According to r²SCAN, Au2AlSn2 (Cmc2_1) has a per-atom electron population of the occupied Au(5d) states of 9.6, a band center ε_5d − EF of occupied Au states of -5.15 eV, a per-atom electron population of the occupied Al(3p) states of 2.2, a band center ε_3p − EF of occupied Al states of -3.54 eV, a per-atom electron population of the occupied Sn(5s) states of 1.6 and a band center ε_5s − EF of occupied Sn states of -7.05 eV.
At the r²SCAN level, ZrRh (Cmcm) shows an abs. cross section per particle volume (small sphere in water, 400–700 nm) of 13 μm²/μm³ and an abs. cross section per particle volume (small sphere in water, 700–1350 nm) of 4.6 μm²/μm³.
At the r²SCAN level, La2CoIn8 (P4/mmm) shows a C11 of 103 GPa, a C12 of 32.9 GPa, a C13 of 37.5 GPa, a C33 of 110 GPa, a C44 of 31.7 GPa and a C66 of 42.5 GPa.
At the r2SCAN+U level, MgMnGe2O6 (P2_1/c) shows a DOS effective mass md* of the conduction band of 0.38 m_e, a 300 K effective density of conduction-band states NC of 6e+18 cm⁻³, an energy of the next same-spin conduction band above the lowest conduction band of 1.43 eV, a hole eff. mass of 5.1 m_e, a m*_DOS,h of 7.1 m_e and a valence band effective density of states Nv at room temperature of 4.7e+20 cm⁻³.